Simulation summary

Formula & Symmetry & Functional & net magnetization [Bohr magnetons per atom] \\
\hline
Fe$_4$O$_{12}$Ti$_3$ & C2/m & r2SCAN+U & 0.00 \\